With r2SCAN+rVV10, we obtain for Ba$_{3}$S$_{7}$Zr$_{2}$ (Cmmm, orthorhombic) an in-plane electron mass of 0.20 m_e, a m$_{e}$* (DOS) of 0.74 m_e, an effective conduction band density of states (300 K) of 1.6e+19 cm⁻³, an energy separation between the two lowest conduction bands of 0.05 eV, a hole effective mass m$_{p}$* of 1.5 m_e and an in-plane hole effective mass of 1.8 m_e. With r²SCAN, we obtain for Ta2NbMo8 (C2/m) a (ρλ)_max (worst transport axis) of 10.4 ×10⁻¹⁶ Ω m². Calculations on AgBr$_{8}$Ga$_{2}$Rb (P$\bar{3}$, trigonal) with r2SCAN+rVV10 yield a m$_{e}$* (DOS) of 0.36 m_e, an effective conduction band density of states (300 K) of 5.5e+18 cm⁻³, an energy separation between the two lowest conduction bands of 0.83 eV, a hole effective mass m$_{p}$* of 3.9 m_e, a hole DOS mass m$_{dh}$ of 7.7 m_e and a N$_{v}$ at 300 K of 5.3e+20 cm⁻³. With r²SCAN, we obtain for Eu$_{3}$F$_{4}$S$_{2}$ (I4/mmm, tetragonal) a mean atoms-in-molecules (AIM) charge on Eu of 1.92 e, a mean atoms-in-molecules (AIM) charge on S of -1.21 e and a mean atoms-in-molecules (AIM) charge on F of -0.83 e. Calculations on S$_{2}$SnTl$_{2}$ (P2$_{1}$/c, monoclinic) with r2SCAN+rVV10 yield a distance between the nearest tin and sulfur atoms of 2.57 Å and a distance between the nearest thallium and sulfur atoms of 2.89 Å. Calculations on Ag$_{3}$Bi$_{2}$Fr$_{3}$ (R$\bar{3}$m, rhombohedral) with r2SCAN with spin–orbit coupling yield a spin-orbit-induced spin splitting in the valence band of 0.00 meV, an α (VB spin splitting) of 0.00 eV Å, a spin splitting of the conduction band of 0.00 meV and a k-linear conduction-band spin-splitting coefficient of 0.00 eV Å. With r2SCAN+rVV10, we obtain for O$_{8}$PuTe$_{2}$Tl$_{2}$ (P$\bar{1}$, triclinic) a mean atoms-in-molecules (AIM) charge on Tl of 0.79 e, a mean atoms-in-molecules (AIM) charge on Pu of 2.74 e, a mean atoms-in-molecules (AIM) charge on Te of 2.33 e and a mean atoms-in-molecules (AIM) charge on O of -1.12 e. With r²SCAN, we obtain for Ag$_{2}$CdO$_{4}$ (I4$_{1}$/amd, tetragonal) a first-order pressure coefficient of the electronic gap of -35.8 meV/GPa, a computed volume deformation potential of the band gap a$_{V}$ of 2.23 eV and a bulk modulus B of 62.3 GPa.